Computed values

VS (P-6m2), (11-20) surface, 6.2 Å film
functional: DFT-LDA
remark: doubtful: it includes the strain energy of another functional's geometry
surface energy per unit area: 1.88 J/m²

VW4Si3 (I4/mcm), (100) surface, 9.6 Å film
functional: HSE12s
remark: doubtful: it includes the strain energy of another functional's geometry
surface energy per unit area: 3.28 J/m²

Fe$_2$Pt$_3$Al intermetallic (Cmmm), (010) facet, 11.7 Å thick
functional: HISS
remark: doubtful: it includes the strain energy of another functional's geometry
surface energy per unit area: 2.03 J/m²

W$_2$Mo intermetallic (Cmcm), (001) facet, 11.1 Å thick
functional: DFT (r2SCAN)
surface energy per unit area: 3.35 J/m²

titanium tantalum aluminum carbide (TiTaAl$_2$C$_4$) (C2/m), (010) facet, 4.6 Å thick
functional: DFT-LDA
remark: doubtful: it includes the strain energy of another functional's geometry
surface energy per unit area: 3.23 J/m²

ZrCoZn (P-62m), (10-10) surface, 11.7 Å film
functional: hybrid DFT (HSE06)
remark: doubtful: it includes the strain energy of another functional's geometry
surface energy per unit area: 1.87 J/m²

CGePb$_2$ (R3m), (11-20) facet, 4.0 Å thick
functional: DFT (PBEsol)
surface energy per unit area: 0.47 J/m²

Ta$_2$MnRu intermetallic (P4/mmm), (110) facet, 8.7 Å thick
functional: DFT (PBEsol)
surface energy per unit area: 2.71 J/m²

TiNbRu$_3$Al intermetallic (Amm2), (010) facet, 6.4 Å thick
functional: DFT (r2SCAN)
surface energy per unit area: 2.68 J/m²

cobalt phosphoselenide (P2$_1$/c), (100) facet, 16.6 Å thick
functional: DFT (PBEsol)
surface energy per unit area: 0.69 J/m²

C$_3$Si$_2$Ta (I-4m2), (100) facet, 4.8 Å thick
functional: DFT (PBEsol)
surface energy per unit area: 2.11 J/m²

CoCuInBi intermetallic (Pmc2$_1$), (010) facet, 16.4 Å thick
functional: vdW-DF2
remark: doubtful: it includes the strain energy of another functional's geometry
surface energy per unit area: 0.07 J/m²

ordered PbSe$_{0.5}$Te$_{0.5}$ (P4/nmm), (001) facet, 12.6 Å thick
functional: DFT (PBEsol)
surface energy per unit area: 0.20 J/m²

cesium zinc iodide (CsZnI$_3$) (C2/m), (001) facet, 12.3 Å thick
functional: DFT-LDA
surface energy per unit area: 0.12 J/m²

rhombohedral Zn2HgBeS4(11-20) surface (R3m, no. 160), 7.5 Å slab
functional: hybrid DFT (HSE06)
surface energy per unit area: 0.25 J/m²

Ti$_5$MoMn$_6$ intermetallic (Immm), (001) facet, 18.7 Å thick
functional: DFT (r2SCAN)
remark: doubtful
surface energy per unit area: 1.68 J/m²